MoSi2-type Cr2Al, +0.8% biaxial strain in the (110) plane by HSE06 => calculated energy band gap 0.00 eV
CdZn2In2O6 (R3m), +3% biaxial strain in the (11-20) plane by r²SCAN+D3(BJ)-ATM => mean atomic volume 13.7 Å^3/atom
SrH2PbO2Br2 (Cm) by PBEsol+D3(BJ) => mean atomic volume 18.0 Å^3/atom
D022 tantalum trialuminide by r²SCAN => theoretical density 6.952 g/cm3, average nearest-neighbor distance ⟨d_NN⟩ 2.712 Å, cell parameter a 3.836 Å, lattice parameter c 8.503 Å, average nearest-neighbor distance at the 12-coordinate Ta site 2.813 Å; vs experimental value: density 7.02 g/cm³ (given as specific gravity), a = 3.85 Å (TiAl3 type (DO22))